DFT results

With r²SCAN, we obtain for Si_2O≡Si dangling bond near the Si(001)/SiO2 interface (1.2 Å into the Si from interface 1, total charge 0, reaction: Si-H + HF → Si-F + H2) (remark: one path at one site in one model; the reactants have a lower arrangement; not checked against measurements) a forward energy barrier of 1.02 eV and an energy of the final state relative to the initial state of -1.33 eV. Calculations on the gas-phase dissociative electron attachment e⁻ + ZrCpBr2 → ZrBr2⁻ + Cp with ωB97M-V//ωB97X-D3(BJ) (remark: not checked against measurements; a ground state's spin is unsure) yield a thermochemical threshold Eth(0 K) of 3.17 eV. With r²SCAN, we obtain for an O atom (bonded to 2 In, 1 Ga and 1 Zn; 3.58 Å from the defect) at an O vacancy holding one H (charge -1; as H on metal; the missing O was bonded to 3 In and 1 Zn; nearest metals Zn at 1.9 Å, In at 2.2 Å, In at 2.2 Å, In at 2.8 Å and Zn at 3.5 Å) in a-InGaZnO (In:Ga:Zn = 2:1:1) (remark: not checked against measurements; a learned potential made the glass; it may ionize in a larger cell; metals trap two of the electrons, and in HSE06 such forms are almost never as stable as charge +1; without the cell's charged background, about 0.2 eV higher per unit of positive charge; with the core hole its sign may differ) an O 1s binding energy shift without final-state effects, relative to the O average in the defect-free film of 0.28 eV and an initial-state ΔBE(O 1s) vs. the same atom without the defect of 0.05 eV. Calculations on the reaction [C5H7O2]* + Mo(NMe2)4 → NMe2* + [C5H7O2]Mo(NMe2)3* (Mo(NMe2)4 = tetrakis(dimethylamido)molybdenum) at a full inhibitor layer of acetylacetone (enol) (bound by Hacac → C5H7O2* + ½ H2; 2.7 per nm²), less one molecule per cell, on clean W(110) (1.48 nm² cell) with rev-vdW-DF2//r²SCAN+rVV10 (remark: not checked against measurements) yield an E(adsorbed products) − E(separated reactants) of -0.34 eV. Calculations on wurtzite GaN with 25% Zn and 25% Si on the cation sublattice (stress-free, one quasi-random Ga24Zn12Si12N48 cell) with r²SCAN (remark: not checked against measurements) yield a √(C33^D/ρ) of 8.54 km s⁻¹. Calculations on a Ga atom (bonded to 4 O; 3.47 Å from the defect) at interstitial H (charge -1; as H on metal; nearest metals Zn at 1.7 Å, Zn at 1.9 Å, In at 2.2 Å, Ga at 2.7 Å and Ga at 3.1 Å) in amorphous InGaZnO4 (cooled at 3 K/ps) with r²SCAN (remark: such values missed their lab check; a learned potential made the glass; usually not the lowest form at this charge; includes a lasting rearrangement of the glass; the sign means little, as η is near 1) yield a ⁷¹Ga quadrupolar coupling constant C_Q of -16.9 MHz and a quadrupolar asymmetry parameter ηQ of 0.97. Calculations on the gas-phase reaction Sr(NEt2)2 → SrH(NEt2) + EtN=CHMe with ωB97M-V//PBE0-D3(BJ) (remark: not checked against measurements; the saddle lies below the separated products) yield a one-step enthalpic barrier at 298 K of 82.0 kJ mol⁻¹, a Gibbs free energy of activation at 298 K and 1 bar (one step) of 85 kJ mol⁻¹, a Gibbs free energy of activation at 500 K and 1 bar (one step) of 86 kJ mol⁻¹ and a Gibbs free energy of activation at 700 K and 1 bar (one step) of 87 kJ mol⁻¹. With r²SCAN + T-matrix and Boltzmann transport, we obtain for a cobalt dopant on an aluminum site (Co_{Al}) in zinc-blende aluminium phosphide in F-43m (charge -1, 3 unpaired electrons, no free-carrier scattering) (remark: this method missed its lab check on dopants that give free carriers; the defect's scattering is probably a little low; leaves out scattering by the defect's spin or reorientation) a concentration of defects at which the phonon thermal conductivity at 300 K falls by 10% of 1.5e+19 cm⁻³ and a concentration of defects at which the phonon thermal conductivity at 300 K falls by 50% of 2e+20 cm⁻³. Calculations on the exchange reaction SiH(CH3)3(g) + AlCl3(g) → SiHCl(CH3)2(g) + Al(CH3)Cl2(g) with CCSD(T)//ωB97X-D3(BJ) (remark: not checked against measurements) yield a ΔH_rxn at 298 K of 34.8 kJ mol⁻¹. With r²SCAN+rVV10, we obtain for the reaction HfCp(NMe2)3 → C11H22HfN3* + H* (by C-H scission; HfCp(NMe2)3 = (cyclopentadienyl)tris(dimethylamido)hafnium) at a full inhibitor layer of thiophene (bound by thiophene → C4H4S*; 2.5 per nm²), less one molecule per cell, on clean Ru(0001) (1.57 nm² cell) a Bader charge of the reacting Ru atom at the transition state of 0.02 e, a Bader charge of the reacting C atom at the transition state of 0.51 e and a Bader charge of the reacting H atom at the transition state of -0.17 e. Calculations on manganese at an interstitial site (Mn_{i}) in 2H-tungsten diselenide in P6_3/mmc with DD-RSH-CAM (remark: a lower state may be missing; a further charge may be stable; this method missed its lab check) yield an upper limit of the stable charge-state range of 2 e and a lower end of the stable charge-state range of 0.00 e. Calculations on the band of the antisymmetric deformation of CH3 bonded to Si (6 modes per cell) at the reacting site after the step N-H* + SiMe3(NMe2) → N-SiMe3* + HNMe2 on NH2-functionalized (101) face of α-cristobalite SiO2 (4.9 groups/nm²) (1.6 nm² cell) with GGA-PBEsol (remark: not checked against measurements; one of several forms of this termination; the product may have lower forms; rough, from few k-points) yield an IR intensity per cell summed over both in-plane directions of 11 km/mol. Calculations on a Ga atom (bonded to 4 O; 3.95 Å from the defect) at an O vacancy holding two H (charge +2; as one H on metal and a hydroxyl; the missing O was bonded to 1 In, 1 Ga and 1 Zn; nearest metals Ga at 2.1 Å, Zn at 2.5 Å, In at 2.7 Å, Zn at 3.3 Å and Ga at 3.5 Å) in amorphous In-Ga-Zn oxide (In:Ga:Zn = 1:3:6) with HSE06 on r²SCAN geometries (remark: such values missed their lab check; a learned potential made the glass) yield a ⁷¹Ga quadrupolar coupling constant C_Q of 23.1 MHz. With r²SCAN-D4/SMD//B3LYP-D4, we obtain for the aqueous cleavage of the Si-O bond of Si(OH)-O at a corner of the cube Si8O12, whose other corners bear H (a cluster model of SiO2) by water (3 further explicit waters, in pure water, associative path) (remark: this method missed its lab check) a complexation free energy at 25 °C (reactant complex minus separated reactants) of 8.6 kJ mol⁻¹, a ΔG of TS1 for Si-O bond formation at 25 °C with respect to the separate reactants of 58.8 kJ mol⁻¹, a free energy of the adduct intermediate relative to the isolated reactants at 25 °C of 55.3 kJ mol⁻¹, a Gibbs free energy ΔG at 25 °C of the second transition state, involving cleavage of the Si–O bond and 4 hydrogen transfers, referenced to infinitely separated reactants of 86.6 kJ mol⁻¹ and a ΔGPC relative to isolated reactants (T = 25 °C) of 9.7 kJ mol⁻¹. With optB88-vdW//r²SCAN+rVV10, we obtain for the reaction HfCl4 → HfCl3* + Cl* at a full inhibitor layer of butanethiol (bound by BuSH + OH* → C4H9S* + H2O; 5.6 per nm²), less one molecule per cell, on Cu2O(100) with 5.6×10¹⁴ cm⁻² bridging OH (copper native oxide model) (1.43 nm² cell) (remark: not checked against measurements; from a constrained structure, not a true saddle; the top may be a constrained point on the way into the layer) an energy of the transition state with respect to the separated reactants of 0.46 eV and a shift of the transition-state energy by the inhibitor, inhibited less uninhibited surface, each at its best site of 1.44 eV. With GGA-PBEsol, we obtain for interstitial tin (Sn_{i}) diffusion in 4H-silicon carbide (path: the lowest for long-range travel within one plane, charge 0) (remark: depends on the cell's size; not checked against measurements) a diffusion barrier of 2.44 eV, an activation volume for migration (positive when the barrier increases with pressure) of 0.3 Å3, a rate of change of the diffusion barrier with equibiaxial tensile strain in the (001) plane of 359 meV/%, a lowest (signed) strain coefficient of the migration energy among orientations, under uniaxial tension along [100] of 92 meV/% and an upper limit over orientations of the slope of hopping barrier versus tensile strain, uniaxial loading along [100] of 179 meV/%. Calculations on oxygen atom adsorbed on the clean (110) facet of GaSb (coverage 0.63 per nm²) with ωB97M-V//r²SCAN+rVV10 (remark: the same calculation in r2SCAN+rVV10 missed its lab check) yield an energy of adsorption, negative when adsorption is favorable of -4.63 eV and an adsorption energy relative to ½ O2 of -1.95 eV. Calculations on the reaction HCN* → CN* + H* on Si-terminated ZrSi2(021) (axes c < a < b) with rev-vdW-DF2 (remark: this method missed its lab check; the surface itself rearranges) yield an ETS − EIS, with the adsorbed reactant as initial state of 1.26 eV and an ETS − E(gas-phase reactant) of -0.56 eV. With transition-state theory with Eckart tunneling on CCSD(T)//ωB97X-D3(BJ), we obtain for the gas-phase protolysis SiH2Cl2 + HCOOH → SiH2ClOCHO + HCl (remark: the same calculation in ωB97M-V missed its lab check on rates) a base-10 logarithm of the limiting high-pressure rate constant k∞ in cm³ molecule⁻¹ s⁻¹ at 100 °C of -25.0, a base-10 logarithm of the limiting high-pressure rate constant k∞ in cm³ molecule⁻¹ s⁻¹ at 200 °C of -22.8, a base-10 logarithm of the limiting high-pressure rate constant k∞ in cm³ molecule⁻¹ s⁻¹ at 300 °C of -21.3 and a base-10 logarithm of the limiting high-pressure rate constant k∞ in cm³ molecule⁻¹ s⁻¹ at 400 °C of -20.3. With rev-vdW-DF2, we obtain for an ordered monolayer of the phosphonic acid C18H39O3P (R-PO(OH)2 → RPO3H* + H*, R = octadecyl, H* on a surface anion) on bare rutile SnO2(110) (3.11 molecules per nm², 2 per cell) (remark: this kind of calculation missed its lab check; sensitive to the slab's thickness; such tilts were far too large; a proton has passed between the heads, so the equation gives their average form) an average cant angle of the tails, measured from the surface normal of 57 degrees. With r²SCAN, we obtain for a Ga atom (bonded to 4 O; 3.84 Å from the defect) at an O vacancy holding two H (charge +2; as one H on metal and a hydroxyl; the missing O was bonded to 2 In and 2 Ga; nearest metals Ga at 1.8 Å, Ga at 2.2 Å, In at 2.4 Å, In at 2.5 Å and Zn at 3.5 Å) in amorphous In-Ga-Zn oxide (In:Ga:Zn = 4:2:3) (remark: such values missed their lab check; a learned potential made the glass) a ⁷¹Ga quadrupolar coupling constant C_Q of -10.2 MHz and a quadrupolar asymmetry parameter ηQ of 0.19. Calculations on the reaction SiCl4 → SiCl3* + Cl* on bare Si(100), with buckled dimers (p(2×2)) (1.18 nm² cell) with rev-vdW-DF2//r²SCAN+rVV10 (remark: r2SCAN+rVV10 missed its lab check on barriers; a lower path may exist; the path was followed in a higher electronic state) yield an activation energy from the adsorbed state of 0.30 eV and an energy of the transition state with respect to the separated reactants of -0.13 eV. Calculations on a pair of boron and oxygen interstitials in aluminum in Fm-3m (108-site supercell, 3.22 Å apart, sharing 1 host neighbour, B beside 6 Al, O beside 4 Al) with r²SCAN yield a relaxation volume change ΔV_rel on pairing of -0.2 Å3, a maximum host-atom displacement of 0.26 Å, a net Bader charge of boron of -3.62 e, a nearest B–Al separation of 2.10 Å, a net Bader charge of oxygen of -1.86 e and a nearest O–Al separation of 1.85 Å. Calculations on an In atom (with a share of the trapped electrons; neighbours O at 2.13, 2.13 and 2.49 Å; nearest metal In at 2.95 Å; 2.92 Å from the defect) at interstitial H (charge -1; as a hydroxyl; nearest metals In at 2.7 Å, In at 2.7 Å, In at 2.9 Å, In at 3.0 Å and Ga at 3.0 Å) in amorphous In-Ga-Zn oxide (In:Ga:Zn = 3:1:1) with LAK on r²SCAN geometries (remark: such values missed their lab check, which had only other elements; a learned potential made the glass; metals trap two of the electrons, and in HSE06 such forms are almost never as stable as charge +1) yield a C_Q(¹¹⁵In) of 381 MHz and a quadrupolar asymmetry parameter ηQ of 0.56.